Q: What does DFT-LDA give for a parallel bilayer of H-WTe2 in AbA BcB stacking (sites lettered from the bottom, anions in capitals) (remark: not checked against measurements)?
A: The valence band maximum relative to the vacuum above is -4.967 eV and the conduction band minimum relative to the vacuum above is -3.892 eV.

Task: estimate the r2SCAN+rVV10 result for a bilayer of GaSe-type Ga2SSe (S-Ga-Ga-Se from the bottom) on H-MoTe2 in AbA BccB stacking (site letters run upward, cations lowercase and anions uppercase, layers constrained to equal in-plane lattice constants) (remark: not checked against measurements).
Answer: valence band maximum relative to the vacuum above (at K) -4.946 eV, share of the valence band maximum on layer 1 from the bottom 100 %, share of the valence band maximum on layer 2 from the bottom 0.00 %, conduction band minimum relative to the vacuum above (at K) -3.902 eV, share of the conduction band minimum on layer 1 from the bottom 100 % and share of the conduction band minimum on layer 2 from the bottom 0.00 %

Task: estimate the HSE06 on r2SCAN+rVV10 geometries result for a CuInP2S6-type monolayer of AgAlP2S6 (relaxed from a polar start, dipole pointing up) (remark: not checked against measurements; it has no polar well).
Answer: valence band maximum relative to the vacuum above (at M) -6.565 eV and conduction band minimum relative to the vacuum above (at Γ) -3.390 eV

Q: What does optB86b-vdW give for an AbbA BaC antiparallel bilayer of CdI2-type ZnBr2 on GaSe (site letters run upward, cations lowercase and anions uppercase, layers constrained to equal in-plane lattice constants) (remark: not checked against measurements)?
A: The valence band maximum relative to the vacuum above is -5.882 eV and the conduction band minimum relative to the vacuum above is -3.975 eV.

Q: What does optB86b-vdW give for a bilayer of GaSe-type GaInTe2 (Te-Ga-In-Te from the bottom) on GaSe-type GaInTe2 (Te-In-Ga-Te from the bottom) in AbbA CbbC stacking (sites lettered from the bottom, anions in capitals) (remark: not checked against measurements)?
A: The valence band maximum relative to the vacuum above is -5.130 eV and the conduction band minimum relative to the vacuum above is -4.370 eV.

Task: estimate the rev-vdW-DF2 result for monolayer GaS on a polar monolayer of α-In2Se3-type Ga2Te3 (2×2 on √3×√3 cells, rotated by 30°, the polar layer strained to fit, the polar layer's dipole away from GaS, which lies on its sixfold side) (remark: not checked against measurements).
Answer: valence band maximum relative to the vacuum above -5.313 eV and conduction band minimum relative to the vacuum above -5.112 eV

Q: What does PBEsol with spin-orbit coupling give for monolayer AlGaSe3 in the α-In2Se3 structure with atomic sequence Se–Al–Se–Ga–Se from bottom to top (relaxed from polar initial positions, fourfold metal on the lower side, sixfold on the upper) (remark: not checked against measurements; another form is lower than the polar one)?
A: The valence band maximum relative to the vacuum above (at 0.28 of the way from Γ to M) is -6.013 eV and the conduction band minimum relative to the vacuum above (at M) is -4.977 eV.

Task: estimate the DFT-LDA result for a parallel bilayer of MgBr2 on GaSe in AbbA CaB stacking (sites lettered from the bottom, anions in capitals, strained to a common lattice) (remark: not checked against measurements).
Answer: valence band maximum relative to the vacuum above -5.796 eV and conduction band minimum relative to the vacuum above -3.799 eV

Task: estimate the rev-vdW-DF2 result for a bilayer of GaSe-type Ga2SSe (S-Ga-Ga-Se from the bottom) in AbbA BaaB stacking (stacking listed bottom to top, anions in uppercase) (remark: not checked against measurements).
Answer: valence band maximum relative to the vacuum above -5.652 eV and conduction band minimum relative to the vacuum above -4.055 eV

Q: What does optB86b-vdW give for a WSe2 6-layer with stacking sequence AbA/BcB/AbA/CaC/BcB/CaC (stacking listed bottom to top, anions in uppercase) (remark: not checked against measurements)?
A: The valence band maximum relative to the vacuum above is -4.989 eV and the conduction band minimum relative to the vacuum above is -3.967 eV.

Task: estimate the optB86b-vdW result for a bilayer of MoSiGeN4 (N-Ge-N-Mo-N-Si-N from the bottom) on WSi2N4 in AbBcBbA BaAcAaB stacking (sites lettered from the bottom, anions in capitals, strained to a common lattice) (remark: not checked against measurements).
Answer: valence band maximum relative to the vacuum above -4.604 eV and conduction band minimum relative to the vacuum above -3.910 eV